Calculated properties

crystal & space group & functional & energy above the hull (EAH) [meV atom⁻¹] & mass density [g/cm^3] \\
\hline
Ba$_3$GaPu$_2$O$_9$ (barium gallium plutonium oxide) & P3 & r²SCAN+U & 23 & 8.10 \\